Computed values

InNbO4 in Cmcm
functional: r2SCAN+D3(BJ)
εs: 8.3

Sc2Ag3 in I4/mmm
functional: SevenNet-0 (machine-learned potential)
remark: without LO-TO splitting
maximum zone-center phonon frequency (no LO-TO splitting): 207 cm-1